Computed values

1. Ge-site-doped SiGe (F-43m) with 7.3×10²⁰ P atoms per cm³ (3.12% of that sublattice), ordered alloy host, periodically repeated neutral impurities of -43m point symmetry, r2SCAN lattice of the dopant-free host: r2SCAN (remark: not checked against measurements) mean nearest-neighbor distance of P 2.357 Å, displacement of P from the lattice site 0.00 Å, mean nearest-neighbor distance of the replaced atom in the undoped host 2.402 Å
2. 2H-phase WS₂ (P63/mmc) with 2.08% P-for-S substitution (dopant concentration 7.7×10²⁰ cm⁻³), bulk layered crystal, periodic array of neutral dopants, at the undoped r2SCAN+rVV10 lattice, site symmetry 3m: r2SCAN+rVV10 (remark: not checked against measurements) mean nearest-neighbor distance of P 2.427 Å, displacement of P from the lattice site 0.05 Å, mean nearest-neighbor distance of the replaced atom in the undoped host 2.409 Å
3. 3C-SiC (F-43m) with P on 0.926% of the Si sites (4.5×10²⁰ cm⁻³), periodic array of neutral dopants, at the undoped r2SCAN lattice, site symmetry -43m: r2SCAN (remark: not checked against measurements) mean nearest-neighbor distance of P 1.823 Å, displacement of P from the lattice site 0.00 Å, mean nearest-neighbor distance of the replaced atom in the undoped host 1.887 Å
4. P-substituted Si₃Ge (P-4m2 host, 2.08% P occupancy of the Ge sites, 2.5×10²⁰ dopants per cm³), ordered alloy host, periodically repeated neutral impurities of -42m point symmetry, r2SCAN lattice of the dopant-free host: r2SCAN (remark: not checked against measurements) mean nearest-neighbor distance of P 2.352 Å, displacement of P from the lattice site 0.00 Å, mean nearest-neighbor distance of the replaced atom in the undoped host 2.396 Å
5. Si₃Ge in the P-4m2 structure with phosphorus substituting for 4.17% of the silicon (1.5×10²¹ dopant atoms per cm³), ordered alloy, periodic array of neutral dopants, site beside 4 Si, at the undoped r2SCAN lattice, site symmetry -42m: r2SCAN (remark: not checked against measurements; another form is close in energy, and other methods may prefer it) mean nearest-neighbor distance of P 2.349 Å, displacement of P from the lattice site 0.00 Å, mean nearest-neighbor distance of the replaced atom in the undoped host 2.362 Å